RuPt (P4/mmm) by GGA-PBEsol (remark: without LO-TO splitting) => top optical phonon 213 cm⁻¹
C12H8AgN5S3 (C2) by HSE06+D3(BJ) (remark: doubtful) => calculated band gap 0.27 eV
In2AsP (Cm) by PET-OMat-S (machine-learned potential) => energy relative to the Cm order 1.306 meV/atom
C4H8N12Se6 (P2_1/c) by HSEsol+SOC (remark: doubtful: the gap is so narrow that the bands may be inverted) => hole mass (harmonic mean over directions) 0.837 m_e
C6H4ClNO (P21), at 1 GPa by LDA => hole mass (harmonic mean over directions) 4.798 m_e
nickel dioxide (Fm-3m) by rev-vdW-DF2 => volume 8.6 Å³ per atom
In3Al2P3As2 (R3m), at 1 GPa by GGA-PBEsol => volume 24.0 Å³ per atom
Au2Ag6Sb (Immm) by r²SCAN => energy of formation 0.00 eV per atom
C6H6AlIO2 (P-1) by HSE03 (remark: doubtful) => mean electron mass 4.30 electron masses
MoGaF6 (Fm-3m) by GGA-PBEsol (remark: doubtful) => hole mass (harmonic mean over directions) 4.667 m_e
zirconium molybdate (P-3m1), +2% [1-100] uniaxial strain, lateral dimensions fixed by HSE06+BSE => binding energy of the lowest direct exciton 1.275 eV, energy of the lowest bright exciton 3.631 eV, refractive index at 589 nm with excitons 2.092
ZrPdSi (Pnma), +3% biaxial strain in the (001) plane by r²SCAN+D3(BJ) => energy relative to the unstrained cell 27.91 meV/atom, mean in-plane stress, positive in tension 8.746 GPa